Calculated properties

Q: What does GFN1-xTB (tight binding) give for ordered Sn₀.₂₅Ge₀.₆₂₅Si₀.₁₂₅ [C2]?
A: The average volume per atom is 25.6 Å^3/atom.

Task: estimate the GGA-PBEsol result for PbB₂CGe [Ima2] (P = 9 GPa).
Answer: calculated band gap 0.00 eV

Task: estimate the DFT-LDA result for ZrAl [P4/mmm].
Answer: DOS within ~0.2 eV of E_F 0.747 states/eV per atom and average band velocity magnitude at E_F 4.950 10⁵ m/s

Task: estimate the PBE+D4 result for Na₆Te₂O₈FCl [Fm3̄m].
Answer: formation energy -1.62 eV/atom